Computed values

formula & symmetry & system & functional & lowest optical phonon at the zone centre (negative if imaginary) [cm⁻¹] \\
\hline
LiPdGa₂ & Fm3̄m & - & WC & 133.1 \\
Fe₃Co₃Zn₂C₂ & P4mm & - & SevenNet-l3i5 (machine-learned potential) & 47.07 \\
KCdBi & P4/nmm & - & SevenNet-0 (machine-learned potential) & 43.61 \\
WC-type VN & - & +3% [11̄00] uniaxial strain & SevenNet-l3i5 (machine-learned potential) & 438.3 \\